First-principles data

With r2SCAN on HSE06 geometries, we obtain for F$_{\mathrm{i}}$-C$_{\mathrm{i}}$ in diamond cubic silicon (charge 0, spin 1/2, about Cs symmetry, nucleus: Si with 1 C at 1.87 Å and 3 Si at 2.32 to 2.47 Å, 1.87 Å from the atom with the most spin) (remark: sensitive to the k-mesh) a spin-up minus spin-down electron count in the atom's Voronoi cell of 0.006 electrons.